{"compound": "zinc blende GaN with Li on 4.17% of the cation sites and Ti on 8.33% of the cation sites", "system": "stress-free, one quasi-random Ga42Ti4Li2N48 cell", "method": "r²SCAN+rVV10", "volume/cation [Å^3]": 22.80}
{"compound": "oxidation of the Si–Si bond in the silicon cluster model SiH2(SiH3)-SiH3 by HO2⁻ in aqueous solution", "system": "1 further explicit water, etchant at 1 mol/L, multistep oxidation", "method": "PBE0-D3(BJ)/SMD//B3LYP-D4", "remark": "this method missed its lab check; with so few waters the barrier may be far off", "effective activation Gibbs energy at 25 °C (maximum rise above the lowest preceding minimum, reactants included) [kJ mol⁻¹]": 30.6, "log10 of the per-bond transition state theory rate in s⁻¹ at 25 °C in 1 M etchant": 7.4}
{"compound": "layer of (001)-oriented m-HfO2 with an amorphous SiO2 underlayer", "system": "Si atom (bonded to 1 H at 1.50 Å and 3 O at 1.61 to 1.63 Å; bonded to the added H; 1.1 Å into the amorphous SiO2 from the interface) at interstitial H (charge -1; 0.5 Å into the amorphous SiO2 from the interface) in a stack", "method": "PBEsol ΔSCF on HSE06 geometries", "remark": "atoms' shifts narrowly missed their lab check; one small model of the interface; the frozen core made Si's shifts 12% too large in test molecules", "Si 2p core-level shift relative to the same atom in the defect-free structure [eV]": -0.80, "initial-state part of the defect-induced Si 2p BE shift (same atom, with vs. without the defect) [eV]": -0.69, "final-state relaxation contribution to the Si 2p BE shift vs. the same atom with no defect [eV]": -0.11}
{"compound": "AlTi", "space_group": "P4/mmm, no. 123", "system": "Ar at a vacancy trap on the Ti sublattice, Ar next to 4 Ti and 8 Al", "method": "r²SCAN", "remark": "run without spin, though r2SCAN would give the crystal moments; rough, from a coarse k-mesh", "defect relaxation volume [Å^3]": 11.2}
{"compound": "wurtzite AlN", "space_group": "P63mc", "system": "O on N's site next to Ti on Al's site, charge -1, spin 3/2, about C1 symmetry, nucleus: O with 3 Al at 1.80 to 1.91 Å and 1 Ti at 2.16 Å, part of the defect, 2.16 Å from the atom with the most spin", "method": "r²SCAN on HSE06 geometries", "remark": "in a test radical the isotropic part was over 25% off the all-electron value", "¹⁷O hyperfine coupling (Axx + Ayy + Azz)/3 [MHz]": -23.7, "axial component of the ¹⁷O hyperfine tensor, (A∥ − A_iso)/2 [MHz]": 2.19}
{"compound": "monoclinic HfO2", "system": "complex formed by carbon at the oxygen position and magnesium at the hafnium position (CO–MgHf), charge -1, spin 1/2, on the O site with 3 Hf at a mean 2.08 Å, about C1 symmetry, nucleus: Hf with 6 O at 2.08 to 2.31 Å and 1 C at 2.21 Å, 2.21 Å from the atom with the most spin", "method": "r²SCAN on HSE06 geometries", "remark": "this charge is never the stable one", "site spin magnetisation (Voronoi-cell integration) [electrons]": 0.013}
{"compound": "monoclinic ZrO2", "system": "complex formed by nitrogen at the oxygen position and niobium at the zirconium position (NO–NbZr), charge -1, spin 1/2, on the O site with 4 Zr at a mean 2.21 Å, about C1 symmetry, nucleus: O with 1 Nb at 2.03 Å and 2 Zr at 2.08 to 2.14 Å, 2.03 Å from the atom with the most spin", "method": "HSE", "¹⁷O hyperfine coupling (Axx + Ayy + Azz)/3 [MHz]": 3.75, "axial component of the ¹⁷O hyperfine tensor, (A∥ − A_iso)/2 [MHz]": -3.28, "oxygen-17 quadrupole coupling constant (QCC) [MHz]": -1.51, "asymmetry parameter of the electric-field-gradient (EFG) tensor": 0.42, "site spin magnetisation (Voronoi-cell integration) [electrons]": 0.029, "local p-channel spin population (PAW-sphere projection) [electrons]": 0.002}
{"compound": "rock-salt MgO", "system": "palladium at the magnesium position (PdMg), net spin 2 μB at charge 0 and 1 μB at charge -1", "method": "r²SCAN", "remark": "this method missed its lab check", "acceptor ionization energy (0/-1) [eV]": 3.68, "(0/-1) defect level below the bottom of the conduction band [eV]": 2.01}